{"formula": "PdS₂/ZrS₂ vdW heterojunction", "xc": "HSE06 with r²SCAN's spin-orbit shift", "calculated bandgap of the bottom layer [eV]": 1.981, "calculated bandgap of the top layer [eV]": 2.214}